With r2SCAN+rVV10, we obtain for a 6-atom Pd cluster on bare TiC(100) (lowest heaped or upright form) a shortest Pd-Pd distance in the cluster of 2.64 Å, a shortest distance to a surface C atom of 1.98 Å, a cluster net charge from Bader analysis of -1.04 e, a total Hirshfeld spin moment of the cluster of 0.0 μB and an adhesion energy relative to the free cluster frozen in its supported geometry (positive = bound) of 12.86 eV.